First-principles data

According to r2SCAN, Sr2Au5Zn5 (Cmmm) has a density of 10.43 g/cm^3, an E_compound − E_competing phases of 56 meV/atom, a crystal binding energy relative to isolated atoms of 2.80 eV per atom and a D(EF) of 0.38 per eV per atom.

At the r2SCAN level, Ba2AuCd5 (Amm2) shows a density of 7.50 g/cm^3, an E_compound − E_competing phases of 64 meV/atom, a crystal binding energy relative to isolated atoms of 1.97 eV per atom and a D(EF) of 0.59 per eV per atom.

According to r2SCAN, TbPdCu4 (F-43m) has a density of 10.04 g/cm^3, an E_compound − E_competing phases of -19 meV/atom and a D(EF) of 0.62 per eV per atom.

At the r2SCAN+U+rVV10 level, VWO5 (P4/n) shows a density of 5.80 g/cm^3 and an E_compound − E_competing phases of 57 meV/atom.

According to r2SCAN, Y6WO12 (R-3) has a density of 5.88 g/cm^3, an E_compound − E_competing phases of -9 meV/atom and a crystal binding energy relative to isolated atoms of 7.13 eV per atom. Experimentally, Y6WO12 (Fm-3m) has a density of 6000 kg/m³.

At the r2SCAN level, B32 LiCd shows a density of 5.34 g/cm^3, an E_compound − E_competing phases of -18 meV/atom, a crystal binding energy relative to isolated atoms of 1.59 eV per atom and a D(EF) of 0.31 per eV per atom.

At the rev-vdW-DF2 level, Sr2PtGa (Amm2) shows a density of 6.42 g/cm^3, an E_compound − E_competing phases of 12 meV/atom and a D(EF) of 0.65 per eV per atom.

At the r2SCAN level, Mg3Ir2P2 (C2/m) shows a density of 7.58 g/cm^3, an E_compound − E_competing phases of 226 meV/atom, a crystal binding energy relative to isolated atoms of 4.21 eV per atom and a D(EF) of 0.41 per eV per atom.